Simulation summary

When Ta3SiBi2 [Cm] is calculated with r²SCAN+rVV10, the formation energy is -0.23 eV atom⁻¹.
When CsInPo2 [I4/mcm] is calculated with r²SCAN+rVV10, the bulk modulus is 18 GPa.
When the lanthanum zinc oxide LaZnO2 [P2_1/c] is calculated with DFT (r2SCAN), the computed band gap Eg is 1.03 eV.
When the niobium selenide NbSe [C2/m] is calculated with r²SCAN+rVV10, the D_calc is 7.37 g/cm3, the formation energy with respect to competing phases is 47 meV/atom, the E_coh per atom is 5.60 eV atom⁻¹ and the DOS at EF is 0.44 per eV per atom.
When the barium iron nitride Ba2FeN [I4/mcm] is calculated with DFT (r2SCAN), the maximum on-site magnetic moment is 2.33 μ_B, the magnetization is 0.00 T, the unsigned degree of spin polarisation at EF is 0.00 % and the ferromagnetic stabilization energy relative to the lowest competing magnetic order is -301 meV per magnetic atom.
We ran HSE06 fit to orders on Mn3WO6 [R3] (transition: either) and found that its Weiss temperature θ from exchange constants fitted to HSE06 spin-configuration energies is -246 K.
We ran DFT (r2SCAN) on intermetallic Y2MnAl3 [R-3m] and found that its maximum on-site magnetic moment is 3.73 μ_B, its magnetization is 0.34 T, its unsigned degree of spin polarisation at EF is 35 % and its ferromagnetic stabilization energy relative to the lowest competing magnetic order is 7 meV per magnetic atom.
We ran DFT (r2SCAN) on the europium tantalum sulfide EuTa2S6 [C2/c] and found that its volume is 22.4 Å3/atom.